Formula  Space group  System  Theory  Remark  Result
G-phase Ti₆Ni₇Al₁₆  -  neutral vacant titanium site (Va_Ti), 29-atom supercell, referenced to the pure elements  AM05  doubtful: it includes the strain energy of another functional's geometry  formation energy 2.75 eV
CaRh4As3  P4/mmm  -  GGA-PBEsol  -  DOS near EF (about ±0.4 eV) 0.453 states/eV per atom
Sn₂Ge₃S₂Se₃  Cm  (010)-oriented surface, thickness t = 5.9 Å  HSE  doubtful: it includes the strain energy of another functional's geometry  E_surf 0.24 J/m2
K₂NiCl₄  I4/mmm  (100)-oriented surface, thickness t = 11.8 Å  r²SCAN  -  CBM depth below vacuum 4.87 eV
copper(III) fluoride (CuF₃)  P6₃22  neutral vacant copper site (Va_Cu), cell size N_atoms = 24  MVS  doubtful  maximum atom-resolved spin moment 0.064 Bohr magnetons
Cu₂HgSnTe₄  I4̄2m  bismuth replacing tin (Bi_Sn), substitution level 1/4  GGA-PBEsol  doubtful: the k-mesh, or the interpolation on it, may be too coarse  unit-cell parameter a 6.246 angstrom; lattice parameter c 12.25 angstrom
SrLa2  I4/mmm  (110) surface, 13.2 Å film  GGA-PBEsol  doubtful  DOS near EF (about ±0.2 eV) 1.530 states/eV per atom
SrAuP  I41md  (100) surface, 4.3 Å film  HSE  -  theoretical lowest direct bandgap 0.716 eV
VTaCSe2  -  sheet  HISS  doubtful  work function φ 5.02 eV
ScRhAu2  I-4m2  (100) surface, 6.1 Å film  PET-OMat-S (machine-learned potential)  -  E_surf 1.46 J/m2
Hf₅BN₄  I4/m  carbon replacing nitrogen (C_N), substitution level 1/12  HSE  doubtful: it includes the strain energy of another functional's geometry  substitution energy E_sub 1.20 eV
In₃Ga₅P₂As₆  C2  neutral gallium-on-indium antisite defect (Ga_In) (next to 3 As and 1 P), cell size N_atoms = 32  r²SCAN  -  mean outward relaxation of the nearest neighbours around the defect -0.123 angstrom; maximum change in position of a host atom 0.127 angstrom
CaPd₂Sb  Pnma  (110)-oriented surface, thickness t = 7.8 Å  HISS  -  work function φ 4.30 eV
epsilon-indium monoselenide  -  rhodium replacing indium (Rh_In) (site 2 of 2), substitution level 1/16  r2SCAN+D3(BJ)  doubtful  substitution energy E_sub 2.36 eV
Mg₂CdHg₅S₈  I4̄2m  -  HSE  -  E_mix (ref. MgCd₃S₄ and MgHg₃S₄, both P4̄m2) 0.654 meV atom⁻¹
AuSnSb₂  I4̄2d  indium replacing tin (In_Sn), substitution level 1/8  r2SCAN+SOC  doubtful: it includes the strain energy of another functional's geometry  substitution energy E_sub -0.06 eV